Calculations on the band of the Si-H stretch of SiH bonded to three Si (the lower in wavenumber of 2 such; one mode per cell) at the reacting site after the step Si-H* + SiMe3(NMe2) → Si-SiMe3* + HNMe2 on H/Si(111) at 1 ML coverage (one H atop each surface Si) (1.2 nm² cell) with r2SCAN+rVV10 (remark: the product may have lower forms) yield a harmonic vibrational frequency of 2133 cm⁻¹, a fundamental frequency in the Morse oscillator model of 2053 cm⁻¹ and a harmonic wavenumber with deuterium substituted for hydrogen of 1533 cm⁻¹.
With rev-vdW-DF2, we obtain for the band of the rock of CH3 bonded to N (mixed with the antisymmetric N-C stretch of CH3 bonded to N; the 4th highest in wavenumber of 4 such; one mode per cell) at the reacting site after the step O-H* + SiMe2(NMe2)2 → O-SiMe2(NMe2)* + HNMe2 on hydroxylated α-cristobalite SiO₂(101) (single silanols, 4.9 OH/nm²) (1.6 nm² cell) (remark: such values missed their lab check in r2SCAN+rVV10; the product may have lower forms) a harmonic vibrational frequency of 1039 cm⁻¹.